With PBE+D3, we obtain for a nanosheet of BiSb3Se3Te3 in #6 (2 layers) (remark: doubtful) an electron affinity of 4.23 eV.